Simulation summary

[r2SCAN+rVV10] As3SbTe6 (P21/m, monoclinic), no spin: density = 5.90 g/cm^3, E_coh = 2.71 eV atom⁻¹
[DFT-r2SCAN] ClGdH2O2 (P21/m, monoclinic): density = 5.19 g/cm^3, energy relative to competing phases = -48 meV atom⁻¹, E_coh = 4.88 eV atom⁻¹
[DFT-r2SCAN] AlCa2Pt4Si3 (P-4m2, tetragonal): density = 9.18 g/cm^3, energy relative to competing phases = -5 meV atom⁻¹, E_coh = 5.50 eV atom⁻¹, density of states at the Fermi energy = 0.51 per eV per atom
[r2SCAN+rVV10] Nd3Se2I5 (Pnma): density = 6.06 g/cm^3, energy relative to competing phases = 30 meV atom⁻¹
[r2SCAN+U] LiNiO4Sn (Imma, orthorhombic): density = 5.36 g/cm^3, energy relative to competing phases = 40 meV atom⁻¹
[DFT-r2SCAN] Pt3V2 (I4/mmm, tetragonal): density = 15.83 g/cm^3, energy relative to competing phases = 29 meV atom⁻¹, E_coh = 5.89 eV atom⁻¹, density of states at the Fermi energy = 0.65 per eV per atom
[DFT-r2SCAN] ordered BeSn0.5Si0.5P2 (I-4, tetragonal): density = 3.28 g/cm^3, energy relative to competing phases = 18 meV atom⁻¹, E_coh = 3.99 eV atom⁻¹
[DFT-r2SCAN] HfN6Ti4 (Cmcm, orthorhombic): density = 6.83 g/cm^3, energy relative to competing phases = 11 meV atom⁻¹, E_coh = 6.73 eV atom⁻¹, density of states at the Fermi energy = 0.33 per eV per atom
[DFT-r2SCAN] BCaN (Cmcm, orthorhombic): density = 2.86 g/cm^3, energy relative to competing phases = 84 meV atom⁻¹, E_coh = 5.39 eV atom⁻¹, density of states at the Fermi energy = 0.19 per eV per atom
[DFT-r2SCAN] Bi5Ru2O12 (C2/m): density = 8.73 g/cm^3, energy relative to competing phases = 22 meV atom⁻¹, E_coh = 4.29 eV atom⁻¹
[DFT-r2SCAN] CuGa5Te8 (P-42m, tetragonal): density = 5.59 g/cm^3, energy relative to competing phases = 7 meV atom⁻¹, E_coh = 2.97 eV atom⁻¹
[DFT-r2SCAN] Ni6ScZn6 (Immm, orthorhombic): density = 7.89 g/cm^3, energy relative to competing phases = 41 meV atom⁻¹, E_coh = 3.41 eV atom⁻¹, density of states at the Fermi energy = 0.47 per eV per atom
[r2SCAN+rVV10] K5Bi4 (C2/m): density = 4.60 g/cm^3, energy relative to competing phases = 1 meV atom⁻¹, E_coh = 2.13 eV atom⁻¹, density of states at the Fermi energy = 0.22 per eV per atom
[DFT-HSE06] Al15O48TiW8 (P312, trigonal): density = 6.66 g/cm^3, energy relative to competing phases = 84 meV atom⁻¹
[DFT-r2SCAN] PrTh4N5 (I4/m): density = 10.91 g/cm^3, energy relative to competing phases = 8 meV atom⁻¹, density of states at the Fermi energy = 0.39 per eV per atom
[DFT-r2SCAN] O12Pt2Y5 (C2/m, monoclinic): density = 6.77 g/cm^3, energy relative to competing phases = 33 meV atom⁻¹, E_coh = 6.27 eV atom⁻¹, density of states at the Fermi energy = 0.29 per eV per atom
[DFT-r2SCAN] GaGeMo6 (Pm-3, cubic): density = 9.91 g/cm^3, energy relative to competing phases = -10 meV atom⁻¹, E_coh = 5.24 eV atom⁻¹, density of states at the Fermi energy = 0.50 per eV per atom
[DFT-r2SCAN] Ga7Mn9 (P4mm, tetragonal): density = 7.22 g/cm^3, energy relative to competing phases = 16 meV atom⁻¹, E_coh = 3.26 eV atom⁻¹, density of states at the Fermi energy = 0.42 per eV per atom
[DFT-r2SCAN] CuPdV3 (P4/nmm, tetragonal): density = 8.02 g/cm^3, energy relative to competing phases = 3 meV atom⁻¹, E_coh = 4.53 eV atom⁻¹, density of states at the Fermi energy = 0.73 per eV per atom
[DFT-r2SCAN] MgNiIn (Fddd): density = 6.39 g/cm^3, energy relative to competing phases = -22 meV atom⁻¹, E_coh = 3.14 eV atom⁻¹, density of states at the Fermi energy = 0.25 per eV per atom
[DFT-r2SCAN] CrP (Pnma, orthorhombic): density = 4.94 g/cm^3, E_coh = 4.01 eV atom⁻¹, density of states at the Fermi energy = 0.209 per eV per atom; vs expt.: density 5.46 g/cm³ (MnP type, powder, direct density measurement)
[r2SCAN+rVV10] BiO2 (C2/c, monoclinic): density = 9.54 g/cm^3, energy relative to competing phases = -13 meV atom⁻¹, E_coh = 3.92 eV atom⁻¹
[DFT-r2SCAN] HfO2 (Pbcn, orthorhombic): density = 9.51 g/cm^3, energy relative to competing phases = 27 meV atom⁻¹, E_coh = 7.79 eV atom⁻¹; vs expt.: HfO2 (phase not stated): density 10.2 g/cm³, cohesive energy 7.98 eV per atom (atomization enthalpy at 298 K, from measured heats, thermochemical cycle)
[r2SCAN+D4] Bi7IrSb24S48 (P1): density = 5.08 g/cm^3, energy relative to competing phases = 42 meV atom⁻¹
[r2SCAN+rVV10] Cs2Se3Sn (C2/m, monoclinic): density = 4.38 g/cm^3, energy relative to competing phases = -29 meV atom⁻¹, E_coh = 3.30 eV atom⁻¹
[r2SCANh] Ag8Ge7P24Si8W (Cm, monoclinic): density = 4.36 g/cm^3, energy relative to competing phases = 73 meV atom⁻¹
[DFT-r2SCAN] Ca2IrO6Rh (C2/m, monoclinic): density = 6.98 g/cm^3, E_coh = 5.30 eV atom⁻¹
[DFT-r2SCAN] Ba2P3Pd3 (Immm, orthorhombic): density = 6.86 g/cm^3, energy relative to competing phases = 35 meV atom⁻¹, E_coh = 4.26 eV atom⁻¹, density of states at the Fermi energy = 0.32 per eV per atom
[DFT-r2SCAN] B2 TiNi (Pm-3m): density = 6.63 g/cm^3, E_coh = 5.00 eV atom⁻¹, density of states at the Fermi energy = 1.228 per eV per atom; vs expt.: density 6.45 g/cm³ (austenite, typical value for wire)
[DFT-r2SCAN] BGaPt3 (R32, rhombohedral): density = 15.08 g/cm^3, energy relative to competing phases = 10 meV atom⁻¹, E_coh = 5.66 eV atom⁻¹, density of states at the Fermi energy = 0.23 per eV per atom
[r2SCAN+rVV10] La4Pt3Si (Pmm2): density = 9.59 g/cm^3, energy relative to competing phases = 26 meV atom⁻¹, E_coh = 6.12 eV atom⁻¹, density of states at the Fermi energy = 0.65 per eV per atom
[r2SCAN0] Sr16Si7O29(NO3) (P1): density = 4.57 g/cm^3, energy relative to competing phases = 27 meV atom⁻¹